Simulation summary

When a (010) slab of orthorhombic Sr₃Bi₂O [Pbam] (slab: large) is calculated with the study of adsorption in HSE06+D4 (starting from r²SCAN's structures) (remark: at this coverage), the adsorption energy ΔE_H calculated with HSE06+D4 is -0.52 eV. We ran the study of adsorption in HSE06+D4 (starting from r²SCAN's structures) on a (001) slab of monoclinic aluminium niobate [C2/m] and found that its adsorption energy ΔE_H calculated with HSE06+D4 is 0.41 eV.